[PBEsol] tetragonal Be2 Ru1 Si1 (space group P4/mmm): lowest plasma frequency ωp along any direction = 4.77 eV, plasma frequency maximized over polarization directions = 6.20 eV, ωp (E ∥ a) = 4.77 eV, Drude plasma frequency for E ∥ b = 4.77 eV, plasma energy along the c direction = 6.20 eV, root-mean-square Fermi speed ⟨v_F²⟩^(1/2) = 7.39 10⁵ m/s
[r²SCAN] tetragonal Ge2 Na1 Sr2 (space group P4/mbm): lowest plasma frequency ωp along any direction = 2.46 eV, plasma frequency maximized over polarization directions = 3.33 eV, ωp (E ∥ a) = 2.46 eV, Drude plasma frequency for E ∥ b = 2.46 eV, plasma energy along the c direction = 3.33 eV, root-mean-square Fermi speed ⟨v_F²⟩^(1/2) = 5.20 10⁵ m/s
[r2SCAN+rVV10] Y15Bi4Mg5AsSe15 (space group P4/mmm): lowest plasma frequency ωp along any direction = 2.60 eV, plasma frequency maximized over polarization directions = 4.32 eV, ωp (E ∥ a) = 4.32 eV, Drude plasma frequency for E ∥ b = 4.32 eV, plasma energy along the c direction = 2.60 eV, root-mean-square Fermi speed ⟨v_F²⟩^(1/2) = 6.43 10⁵ m/s
[r²SCAN] LiCa3La3Mg6Au8Te6 (space group P4/nmm): lowest plasma frequency ωp along any direction = 0.12 eV, plasma frequency maximized over polarization directions = 4.87 eV, ωp (E ∥ a) = 4.87 eV, Drude plasma frequency for E ∥ b = 4.87 eV, plasma energy along the c direction = 0.12 eV, root-mean-square Fermi speed ⟨v_F²⟩^(1/2) = 7.16 10⁵ m/s
[r²SCAN] trigonal Ag3 Al3 Zn5 (space group P3m1): lowest plasma frequency ωp along any direction = 6.54 eV, plasma frequency maximized over polarization directions = 6.73 eV, ρλ product = 12.1 10⁻¹⁶ Ω m², resistivity–mean free path product along the most favorable axis = 11.8 10⁻¹⁶ Ω m², resistivity times electron mean free path along the axis where the product is largest = 13.0 10⁻¹⁶ Ω m², root-mean-square Fermi speed ⟨v_F²⟩^(1/2) = 9.80 10⁵ m/s
[r²SCAN] orthorhombic Te3 Y1 (space group Cmcm): lowest plasma frequency ωp along any direction = 0.43 eV, plasma frequency maximized over polarization directions = 7.31 eV, ωp (E ∥ a) = 7.11 eV, Drude plasma frequency for E ∥ b = 0.43 eV, plasma energy along the c direction = 7.31 eV, root-mean-square Fermi speed ⟨v_F²⟩^(1/2) = 14.58 10⁵ m/s
[r2SCAN+rVV10] rhombohedral Ba4 Bi3 Hg1 O12 (space group R-3c): lowest plasma frequency ωp along any direction = 2.57 eV, plasma frequency maximized over polarization directions = 2.67 eV, ωp (E ∥ a) = 2.57 eV, Drude plasma frequency for E ∥ b = 2.57 eV, plasma energy along the c direction = 2.67 eV, root-mean-square Fermi speed ⟨v_F²⟩^(1/2) = 8.12 10⁵ m/s
[r²SCAN] orthorhombic B10 Mg7 Si2 (space group Pmn2_1): lowest plasma frequency ωp along any direction = 1.45 eV, plasma frequency maximized over polarization directions = 5.70 eV, ωp (E ∥ a) = 5.70 eV, Drude plasma frequency for E ∥ b = 1.45 eV, plasma energy along the c direction = 3.55 eV, root-mean-square Fermi speed ⟨v_F²⟩^(1/2) = 5.82 10⁵ m/s
[r²SCAN] cubic Al1 Fe5 S8 (space group F-43m): lowest plasma frequency ωp along any direction = 1.30 eV, plasma frequency maximized over polarization directions = 1.30 eV, ωp (E ∥ a) = 1.30 eV, Drude plasma frequency for E ∥ b = 1.30 eV, plasma energy along the c direction = 1.30 eV, root-mean-square Fermi speed ⟨v_F²⟩^(1/2) = 1.19 10⁵ m/s
[r²SCAN] ScZr5Be2B10 (space group Amm2): lowest plasma frequency ωp along any direction = 3.33 eV, plasma frequency maximized over polarization directions = 4.90 eV, ωp (E ∥ a) = 3.33 eV, Drude plasma frequency for E ∥ b = 4.90 eV, plasma energy along the c direction = 4.76 eV, root-mean-square Fermi speed ⟨v_F²⟩^(1/2) = 6.51 10⁵ m/s
[r²SCAN] Fe5Ni4Si18 (space group I4/mmm): lowest plasma frequency ωp along any direction = 3.87 eV, plasma frequency maximized over polarization directions = 4.33 eV, ωp (E ∥ a) = 4.33 eV, Drude plasma frequency for E ∥ b = 4.33 eV, plasma energy along the c direction = 3.87 eV, root-mean-square Fermi speed ⟨v_F²⟩^(1/2) = 4.46 10⁵ m/s
[r²SCAN] tetragonal Cu2 La2 O4 Se2 Y1 (space group I4/mmm): lowest plasma frequency ωp along any direction = 0.57 eV, plasma frequency maximized over polarization directions = 2.12 eV, ωp (E ∥ a) = 2.12 eV, Drude plasma frequency for E ∥ b = 2.12 eV, plasma energy along the c direction = 0.57 eV, root-mean-square Fermi speed ⟨v_F²⟩^(1/2) = 2.25 10⁵ m/s
[r²SCAN] hexagonal Cu2 Li1 Sn1 (space group P6_3/mmc): lowest plasma frequency ωp along any direction = 6.00 eV, plasma frequency maximized over polarization directions = 6.41 eV, ωp (E ∥ a) = 6.00 eV, Drude plasma frequency for E ∥ b = 6.00 eV, plasma energy along the c direction = 6.41 eV, root-mean-square Fermi speed ⟨v_F²⟩^(1/2) = 10.17 10⁵ m/s
[PBEsol] Nb2O3F3 (space group I213): lowest plasma frequency ωp along any direction = 2.89 eV, plasma frequency maximized over polarization directions = 2.89 eV, ωp (E ∥ a) = 2.89 eV, Drude plasma frequency for E ∥ b = 2.89 eV, plasma energy along the c direction = 2.89 eV, root-mean-square Fermi speed ⟨v_F²⟩^(1/2) = 3.53 10⁵ m/s
[r²SCAN] orthorhombic Li1 O3 Y2 (space group Immm): lowest plasma frequency ωp along any direction = 0.49 eV, plasma frequency maximized over polarization directions = 4.48 eV, ωp (E ∥ a) = 4.48 eV, Drude plasma frequency for E ∥ b = 4.28 eV, plasma energy along the c direction = 0.49 eV, root-mean-square Fermi speed ⟨v_F²⟩^(1/2) = 5.68 10⁵ m/s
[r2SCAN+rVV10] orthorhombic O13 P2 W3 (space group Pnma): lowest plasma frequency ωp along any direction = 1.36 eV, ωp,max = 3.10 eV, root-mean-square Fermi speed ⟨v_F²⟩^(1/2) = 3.53 10⁵ m/s, ρλ product = 40.3 10⁻¹⁶ Ω m², resistivity–mean free path product along the most favorable axis = 24.2 10⁻¹⁶ Ω m², resistivity times electron mean free path along the axis where the product is largest = 81.3 10⁻¹⁶ Ω m²
[r2SCAN+rVV10] cubic Ba1 Bi4 K3 O12 (space group Im-3m): lowest plasma frequency ωp along any direction = 3.16 eV, plasma frequency maximized over polarization directions = 3.16 eV, ωp (E ∥ a) = 3.16 eV, Drude plasma frequency for E ∥ b = 3.16 eV, plasma energy along the c direction = 3.16 eV, root-mean-square Fermi speed ⟨v_F²⟩^(1/2) = 11.37 10⁵ m/s
[PBEsol] tetragonal Mo5 Re4 Ti2 W3 (space group P4/mmm): lowest plasma frequency ωp along any direction = 3.83 eV, plasma frequency maximized over polarization directions = 5.29 eV, ωp (E ∥ a) = 5.29 eV, Drude plasma frequency for E ∥ b = 5.29 eV, plasma energy along the c direction = 3.83 eV, root-mean-square Fermi speed ⟨v_F²⟩^(1/2) = 4.60 10⁵ m/s
[r²SCAN] tetragonal Hg1 Mg2 (space group P4/nmm): lowest plasma frequency ωp along any direction = 6.62 eV, plasma frequency maximized over polarization directions = 7.66 eV, ωp (E ∥ a) = 7.66 eV, Drude plasma frequency for E ∥ b = 7.66 eV, plasma energy along the c direction = 6.62 eV, root-mean-square Fermi speed ⟨v_F²⟩^(1/2) = 10.91 10⁵ m/s
[r²SCAN] A15 Nb3Si: lowest plasma frequency ωp along any direction = 3.94 eV, plasma frequency maximized over polarization directions = 3.94 eV, ωp (E ∥ a) = 3.94 eV, Drude plasma frequency for E ∥ b = 3.94 eV, plasma energy along the c direction = 3.94 eV, root-mean-square Fermi speed ⟨v_F²⟩^(1/2) = 2.83 10⁵ m/s
[r²SCAN] Pd7AuGe (space group Imm2): lowest plasma frequency ωp along any direction = 4.74 eV, plasma frequency maximized over polarization directions = 5.04 eV, ωp (E ∥ a) = 5.04 eV, Drude plasma frequency for E ∥ b = 4.75 eV, plasma energy along the c direction = 4.74 eV, root-mean-square Fermi speed ⟨v_F²⟩^(1/2) = 3.82 10⁵ m/s
[r²SCAN] trigonal La8 O51 Ti3 W13 (space group P3m1): lowest plasma frequency ωp along any direction = 0.04 eV, plasma frequency maximized over polarization directions = 3.35 eV, ωp (E ∥ a) = 3.35 eV, Drude plasma frequency for E ∥ b = 3.35 eV, plasma energy along the c direction = 0.04 eV, root-mean-square Fermi speed ⟨v_F²⟩^(1/2) = 5.21 10⁵ m/s
[r²SCAN] monoclinic Hf3 N12 Sc8 Ta1 (space group C2/m): lowest plasma frequency ωp along any direction = 5.46 eV, plasma frequency maximized over polarization directions = 5.77 eV, ωp (E ∥ a) = 5.77 eV, Drude plasma frequency for E ∥ b = 5.61 eV, plasma energy along the c direction = 5.46 eV, root-mean-square Fermi speed ⟨v_F²⟩^(1/2) = 7.97 10⁵ m/s
[r²SCAN] tetragonal La5 Rh3 (space group I-4): lowest plasma frequency ωp along any direction = 0.80 eV, plasma frequency maximized over polarization directions = 1.16 eV, ρλ product = 64.6 10⁻¹⁶ Ω m², resistivity–mean free path product along the most favorable axis = 55.4 10⁻¹⁶ Ω m², resistivity times electron mean free path along the axis where the product is largest = 96.4 10⁻¹⁶ Ω m², Fermi velocity = 1.30 10⁵ m/s
[r²SCAN] hexagonal Nb3 Ta3 Te8 (space group P-6): lowest plasma frequency ωp along any direction = 0.55 eV, plasma frequency maximized over polarization directions = 3.01 eV, ωp (E ∥ a) = 0.55 eV, Drude plasma frequency for E ∥ b = 0.55 eV, plasma energy along the c direction = 3.01 eV, root-mean-square Fermi speed ⟨v_F²⟩^(1/2) = 2.68 10⁵ m/s
[r²SCAN] cubic Fe1 Mn1 Ni6 (space group Fm-3m): lowest plasma frequency ωp along any direction = 5.98 eV, plasma frequency maximized over polarization directions = 5.98 eV, ωp (E ∥ a) = 5.98 eV, Drude plasma frequency for E ∥ b = 5.98 eV, plasma energy along the c direction = 5.98 eV, root-mean-square Fermi speed ⟨v_F²⟩^(1/2) = 5.91 10⁵ m/s
[r2SCAN+rVV10] rhombohedral Bi4 Cd1 (space group R-3m): lowest plasma frequency ωp along any direction = 5.19 eV, plasma frequency maximized over polarization directions = 6.08 eV, ωp (E ∥ a) = 5.19 eV, Drude plasma frequency for E ∥ b = 5.19 eV, plasma energy along the c direction = 6.08 eV, root-mean-square Fermi speed ⟨v_F²⟩^(1/2) = 9.30 10⁵ m/s
[r²SCAN] triclinic C7 N1 Ta12 (space group P1): lowest plasma frequency ωp along any direction = 2.76 eV, plasma frequency maximized over polarization directions = 3.68 eV, ωp (E ∥ a) = 2.77 eV, Drude plasma frequency for E ∥ b = 3.25 eV, plasma energy along the c direction = 3.38 eV, root-mean-square Fermi speed ⟨v_F²⟩^(1/2) = 3.07 10⁵ m/s
[r²SCAN] trigonal Ag1 B3 Mg2 (space group P-3m1): lowest plasma frequency ωp along any direction = 3.04 eV, plasma frequency maximized over polarization directions = 5.53 eV, root-mean-square Fermi speed ⟨v_F²⟩^(1/2) = 7.35 10⁵ m/s, ρλ product = 16.0 10⁻¹⁶ Ω m², resistivity–mean free path product along the most favorable axis = 12.5 10⁻¹⁶ Ω m², resistivity times electron mean free path along the axis where the product is largest = 35.6 10⁻¹⁶ Ω m²